Calculated properties

Formula; Symmetry; Case; Functional; Remark; Result
β-trisilicon tetranitride; P6_3/m; O substituting for N, on the N site with 3 Si neighbours at a mean 1.74 Å, net spin 1 μB at charge -2 and 0 μB at charge -3, in a metastable form at charge -3; r2SCAN meta-GGA; "it has rearranged away from the named sites; one charge is never the lowest (negative U); this method missed its lab check"; "trap level Et − Ev (−2/−3) 4.41 eV; trap depth Ec − Et (−2/−3) 0.58 eV"
alpha-quartz silicon(IV) oxide; -; Ir substituting for Si, in its lowest form at each charge; HSE06 hybrid DFT; not checked against measurements; "acceptor ionization energy (0/−1) 4.48 eV; rate of change with pressure of ET − EV for the (0/-1) level -134 meV/GPa; ∂(E_CBM − ε(0/-1))/∂P 239 meV/GPa"
Mn on S's site in free-standing monolayer 2H-WS2; -; -; r2SCAN+rVV10 + SOC; such values missed their lab check; "trap level Et − Ev (+1/0) -0.16 eV; donor ionization energy (+1/0) 1.87 eV; (+1/0) charge transition level relative to the vacuum level -5.88 eV; acceptor ionization energy (0/−1) 1.79 eV; trap depth Ec − Et (0/−1) -0.07 eV; (0/-1) charge transition level relative to the vacuum level -3.94 eV"
corundum (aluminum(III) oxide); -; Ir substituting for Al, net spin 1 μB at charge -1 and 2 μB at charge -2; DD-r2SCAN; "one charge is never the lowest (negative U); the spin is unsure"; "trap level Et − Ev (−1/−2) 8.02 eV; trap depth Ec − Et (−1/−2) 2.13 eV"